Simulation summary

VNb2Se4 (C2/m, No. 12)
functional: r2SCAN meta-GGA
minimum vanadium–selenium bond distance d_min: 2.56 Å
minimum niobium–selenium bond distance d_min: 2.57 Å

TbCrTeO6 (P-31c)
functional: r²SCAN+U
minimum tellurium–oxygen bond distance d_min: 1.93 Å
minimum chromium–oxygen bond distance d_min: 1.99 Å
minimum terbium–oxygen bond distance d_min: 2.31 Å

Cu2Sr5O8 (I4/mmm, No. 139)
functional: r2SCAN meta-GGA
minimum copper–oxygen bond distance d_min: 1.87 Å
minimum strontium–oxygen bond distance d_min: 2.53 Å

lead disulfide (I4/mcm, No. 140)
functional: r2SCAN meta-GGA
S–S nearest-neighbor distance: 2.08 Å
minimum lead–sulfur bond distance d_min: 3.10 Å

ZnMg31O32 (Pm-3m, No. 221)
functional: r2SCAN meta-GGA
minimum magnesium–oxygen bond distance d_min: 2.08 Å
minimum zinc–oxygen bond distance d_min: 2.13 Å

PbSbF7 (P-1, No. 2)
functional: r²SCAN+rVV10
minimum antimony–fluorine bond distance d_min: 1.88 Å
minimum lead–fluorine bond distance d_min: 2.28 Å

CdCu2GeSe2S2 (Fmm2, No. 42)
functional: r2SCAN meta-GGA
minimum germanium–sulfur bond distance d_min: 2.27 Å
minimum copper–sulfur bond distance d_min: 2.29 Å
minimum germanium–selenium bond distance d_min: 2.38 Å
minimum cadmium–sulfur bond distance d_min: 2.57 Å

PtLiF6 (R-3, No. 148)
functional: r2SCAN meta-GGA
minimum platinum–fluorine bond distance d_min: 1.90 Å
minimum lithium–fluorine bond distance d_min: 2.00 Å